1. L12 GaFe<sub>3</sub>(311) surface, slab thickness = 4.3 Å: HSE06 density of states within about 0.2 eV of the Fermi level 0.274 states/eV per atom, spin polarisation near the Fermi level -21.05 %, largest spin moment on one atom 3.183 μB
2. orthorhombic CoIr(010) surface (space group No. 62), slab thickness = 8.4 Å: r2SCAN density of states within about 0.2 eV of the Fermi level 1.186 states/eV per atom, spin polarisation near the Fermi level -8.39 %, largest spin moment on one atom 2.039 μB